DFT results

Task: estimate the r2SCAN+rVV10 result for MgInCl3 (R-3c, No. 167).
Answer: volume per atom 24.0 A^3/atom

Q: What does r2SCAN give for Ba3Ga3SbSi2O14 (P321, No. 150)?
A: The density ρ is 5.22 g cm⁻³, the energy relative to competing phases is -40 meV per atom and the atomization energy per atom is 5.57 eV/atom.